{"formula": "YPSe₃S", "sg": "P1̄", "case": "vacancy on the S sublattice, under the most favorable growth conditions for the defect", "xc": "r2SCAN+rVV10 with HSE06 band edges", "remark": "further charges may be stable", "E_form at the VBM (q = +2) [eV]": 0.74, "E_form at the VBM (q = +1) [eV]": 0.46, "E_form at the VBM (q = 0) [eV]": 1.23}
{"formula": "SrCaSe2", "sg": "P4/nmm", "case": "Br on Se's site, site 2c at 0.25 0.25 0.38, in the growth that favours it most", "xc": "r2SCAN+rVV10 with HSE06 band edges", "remark": "further charges may be stable", "formation energy for EF in the middle of the band gap [eV]": -1.29}
{"formula": "FeSeO₃F (100)", "sg": "P2₁/c", "case": "top layer O, then FeO", "xc": "r2SCAN+U", "outward shift δz of outer O atoms with respect to mid-slab [Å]": 0.04}
{"formula": "Te", "sg": "R-3", "case": "O on Te's site, in the growth that favours it most", "xc": "r2SCAN+rVV10 with HSE06 band edges", "remark": "further charges may be stable", "E_form at the VBM (q = 0) [eV]": 1.26, "E_form at the VBM (q = -2) [eV]": 2.39}
{"formula": "CsNO₂ (cesium nitrite)", "sg": "P3₁21", "case": "O self-interstitial, atomic chemical potentials pinned by the products of host decomposition", "xc": "r2SCAN with HSE06 band edges", "E_form at the VBM (q = 0) [eV]": 2.40, "E_form at the VBM (q = -2) [eV]": 8.53}
{"formula": "KMgP3O9", "sg": "P-6c2", "case": "interstitial H, in the growth that favours it most", "xc": "r2SCAN with HSE06 band edges", "E_form at the VBM (q = +1) [eV]": -1.71, "E_form at the VBM (q = -1) [eV]": 6.02}
{"formula": "NiPrGe₂ (001)", "sg": "Cmcm", "case": "top layer NiPrGe2, then NiPrGe2", "xc": "DFT (r2SCAN)", "vacuum work function [eV]": 3.94}
{"formula": "LaZnSbS", "sg": "R-3m", "case": "(0001) surface, ending in Zn over Sb", "xc": "r2SCAN+rVV10", "outward shift δz of outer Zn atoms with respect to mid-slab [Å]": -0.42}